DFT results

r²SCAN+D4 predicts that Ruddlesden-Popper strontium orthotitanate (remark: the highest of several in any direction) has a LO phonon at Γ of 734 cm⁻¹.
DFT (r2SCAN) gives potassium lutetium tungstate [C2/c] (remark: the highest of several in any direction) a LO phonon at Γ of 944 cm⁻¹.
revPBE+D3 gives orthorhombic cesium sulfate (remark: the highest of several in any direction) a LO phonon at Γ of 1099 cm⁻¹.
r²SCANh gives cubic perovskite barium zirconate (remark: the highest of several) a LO phonon at Γ of 700 cm⁻¹.
vdW-DF-cx gives titanium nitride (remark: the same as its TO mode, since it is a metal in this method) a LO phonon at Γ of 537 cm⁻¹.
PBE+D3 gives delafossite copper indium oxide [R-3m] (remark: the highest of several in any direction) a LO phonon at Γ of 686 cm⁻¹.
revPBE predicts that wurtzite cadmium selenide (remark: the highest of several in any direction) has a LO phonon at Γ of 185 cm⁻¹. Experimentally, CdSe (P63mc) has a zone-centre LO phonon of 210 cm⁻¹ (hexagonal, 298 K).
HSEsol gives lanthanum vanadate [P2$_1$/c] (remark: the highest of several in any direction) a LO phonon at Γ of 984 cm⁻¹.
DFT (r2SCAN) predicts that T′-neodymium cuprate (remark: the highest of several in any direction; with HSE06's ε∞) has a LO phonon at Γ of 623 cm⁻¹.
r²SCAN0 predicts that tetragonal bismuth oxychloride (remark: the highest of several in any direction) has a LO phonon at Γ of 571 cm⁻¹.
RPBE gives zirconium trisulfide [P2$_1$/m] (remark: the highest of several in any direction) a LO phonon at Γ of 526 cm⁻¹.
DFT (LDA) predicts that scheelite-type barium tungstate (remark: the highest of several in any direction) has a LO phonon at Γ of 901 cm⁻¹.
DFT (r2SCAN) gives bismuthinite (Bi2S3) [Pnma] (remark: the highest of several in any direction) a LO phonon at Γ of 305 cm⁻¹.
rVV10 gives InTe [Fm-3m] (remark: the same as its TO mode, since it is a metal in this method) a LO phonon at Γ of 75.4 cm⁻¹.
PBE0 gives tetragonal bismuth oxybromide [P4/nmm] (remark: the highest of several in any direction) a LO phonon at Γ of 540 cm⁻¹.
r²SCAN0 predicts that ferroelectric strontium bismuth niobate (remark: the highest of several in any direction) has a LO phonon at Γ of 929 cm⁻¹.
r²SCAN+D3 gives stannite-type copper cobalt tin sulfide (remark: the highest of several in any direction; with PBEsol+U's ε∞) a LO phonon at Γ of 354 cm⁻¹.
DFT (LDA) gives barium manganite [P6$_3$mc] (remark: the highest of several in any direction) a LO phonon at Γ of 697 cm⁻¹.
B3LYP predicts that scheelite strontium tungstate [I4$_1$/a] (remark: the highest of several in any direction) has a LO phonon at Γ of 900 cm⁻¹.
RPBE gives cadmium chloride [R-3m] (remark: it relaxed far from the starting structure; the highest of several in any direction) a LO phonon at Γ of 211 cm⁻¹.
hybrid DFT (HSE06) predicts that cassiterite (tin dioxide) (remark: the highest of several in any direction) has a LO phonon at Γ of 754 cm⁻¹.
B3LYP predicts that potassium thioantimonate [Cmc2$_1$] (remark: the highest of several in any direction) has a LO phonon at Γ of 381 cm⁻¹.
B3LYP gives pyrochlore yttrium dititanate (remark: the highest of several) a LO phonon at Γ of 731 cm⁻¹.
DFT (LDA) predicts that CuAs2O4 [P42/mbc] (remark: the highest of several in any direction) has a LO phonon at Γ of 745 cm⁻¹.
r²SCAN+rVV10 gives orthorhombic gadolinium orthoferrite (remark: the highest of several in any direction; with HSE06's ε∞) a LO phonon at Γ of 674 cm⁻¹.
r²SCAN+D4 gives ε-FeSi [P213] (remark: the highest of several; with PBEsol+U's ε∞) a LO phonon at Γ of 516 cm⁻¹.
OFR2 predicts that rocksalt ytterbium monosulfide (remark: the same as its TO mode, since it is a metal in this method) has a LO phonon at Γ of 237 cm⁻¹. In the lab, it shows a zone-centre LO phonon of 276 cm⁻¹ (77 K, IR).
r²SCAN+rVV10 predicts that NaCl-type lanthanum monosulfide (remark: the same as its TO mode, since it is a metal in this method) has a LO phonon at Γ of 264 cm⁻¹.
r²SCAN+rVV10 predicts that xenotime thulium phosphate (remark: the highest of several in any direction) has a LO phonon at Γ of 1200 cm⁻¹.
PBE0 gives K2CrO4 [Pnma] (remark: the highest of several in any direction) a LO phonon at Γ of 1021 cm⁻¹.
hybrid DFT (HSE06) gives cubic perovskite potassium tantalate (remark: the highest of several) a LO phonon at Γ of 806 cm⁻¹.
r²SCAN+D4 gives Mg3Al2Si3O12 [Ia-3d] (remark: the highest of several) a LO phonon at Γ of 1064 cm⁻¹.